{"formula": "KRhF₆", "sg": "R3̄", "case": "at 20 GPa", "xc": "r²SCAN", "calculated bandgap energy [eV]": 0.00}
{"formula": "CdHg6Se5Te2", "sg": "R3m", "xc": "HSE", "calculated bandgap energy [eV]": 0.00}
{"formula": "AlPTeSe₃", "sg": "P1", "xc": "HSE", "calculated bandgap energy [eV]": 1.72}
{"formula": "Os₃As₂", "sg": "P3̄m1", "xc": "HISS", "calculated bandgap energy [eV]": 0.00}
{"formula": "HfScCoNi", "sg": "Amm2", "xc": "HSE", "calculated bandgap energy [eV]": 0.00}
{"formula": "NiCuSb2", "sg": "P-3m1", "xc": "HSEsol", "calculated bandgap energy [eV]": 0.00}
{"formula": "Al₂S₂Se", "sg": "Imm2", "case": "on the lattice of Ga2S2Se", "xc": "r2SCANh", "calculated bandgap energy [eV]": 2.23}
{"formula": "Si₃GeN₄", "sg": "Pm", "xc": "HSE", "calculated bandgap energy [eV]": 2.43}
{"formula": "Ru₂Cu", "sg": "P6₃/mmc", "xc": "HSE", "calculated bandgap energy [eV]": 0.00}
{"formula": "lithium niobate-type ZnGeO₃", "xc": "rSCAN", "calculated bandgap energy [eV]": 2.35}
{"formula": "RuCu", "sg": "Amm2", "xc": "r2SCAN+rVV10", "calculated bandgap energy [eV]": 0.00}
{"formula": "Ba₂LaTaO₆", "sg": "C2/m", "case": "-3% biaxial strain in the (001) plane", "xc": "GW (G0W0@HSE06)", "calculated bandgap energy [eV]": 5.33}
{"formula": "IrSbP", "sg": "P2₁/c", "xc": "HSE", "calculated bandgap energy [eV]": 1.45}
{"formula": "Sn₃Si₂Ge", "sg": "Imm2", "case": "-1% biaxial strain in the (001) plane", "xc": "PBE0-1/3", "calculated bandgap energy [eV]": 1.83}
{"formula": "PbGe3Si", "sg": "Imm2", "case": "+1.5% uniaxial strain along [010]", "xc": "HSE", "calculated bandgap energy [eV]": 0.00}
{"formula": "HgZn₂SSe₂", "sg": "Cm", "xc": "HSE", "calculated bandgap energy [eV]": 1.44}
{"formula": "Rb₂HfBr₄I₂", "sg": "C2/m", "xc": "GGA-PBEsol", "calculated bandgap energy [eV]": 2.73}
{"formula": "LaZrBi", "sg": "P4/nmm", "xc": "HSE", "calculated bandgap energy [eV]": 0.00}
{"formula": "Sc₂SiGe", "sg": "Amm2", "case": "+1.12% shear strain between [010] and [001]", "xc": "MS2", "calculated bandgap energy [eV]": 0.00}
{"formula": "Mg3SSe2", "sg": "Immm", "xc": "DD-RSH-CAM", "calculated bandgap energy [eV]": 3.16}
{"formula": "chalcopyrite LiInSe₂", "sg": "I4̄2d", "xc": "HSE", "calculated bandgap energy [eV]": 2.57, "observed": "LiInSe2 (Pna21): band gap 2.83 eV (298 K)"}
{"formula": "BeHg₂Zn₂Se₅", "sg": "I4̄m2", "xc": "HSE", "calculated bandgap energy [eV]": 1.35}
{"formula": "γ-Ge₃N₄", "xc": "B1WC", "calculated bandgap energy [eV]": 3.35}
{"formula": "B2PSb", "sg": "R3m", "xc": "QSGW", "calculated bandgap energy [eV]": 1.13}